According to r²SCAN, K2ZrTe3 (P21/c) has a volume of 37.0 Å³ per atom.

According to r2SCAN+U, Ba24CoV7O40 (Imm2) has a volume of 17.5 Å³ per atom.